Computed values

Task: estimate the PET-MAD-S 1.6 (machine-learned potential) result for orthorhombic Ba3Zn2Ge2 (Immm) (remark: without LO-TO splitting).
Answer: top zone-centre optical mode 172 1/cm

Task: estimate the SevenNet-l3i5 (machine-learned potential) result for trigonal Zr4FeAl2O (P-3m1) (remark: without LO-TO splitting).
Answer: top zone-centre optical mode 492 1/cm

Q: What does vdW-DF2 give for triclinic C28H14Cl2N4 (P-1) (remark: without LO-TO splitting)?
A: The top zone-centre optical mode is 3153 1/cm.

Task: estimate the PBEsol result for Ag2In4BiSbSe4 (C222) (remark: without LO-TO splitting).
Answer: top zone-centre optical mode 190 1/cm

Q: What does PET-MAD-S 1.6 (machine-learned potential) give for cubic Zn3SnS4 (Pm-3m) (remark: without LO-TO splitting)?
A: The top zone-centre optical mode is 254 1/cm.

Task: estimate the PBEsol+D3(BJ) result for rhombohedral K3AlF6 (R-3) (remark: without LO-TO splitting).
Answer: top zone-centre optical mode 588 1/cm

Task: estimate the r²SCAN result for InPbBi (Cm) (remark: without LO-TO splitting).
Answer: top zone-centre optical mode 103 1/cm

Task: estimate the PBEsol result for trigonal Pb3SSe2 (P-3m1) (+1.5% biaxial strain parallel to (0001)) (remark: without LO-TO splitting).
Answer: top zone-centre optical mode 195 1/cm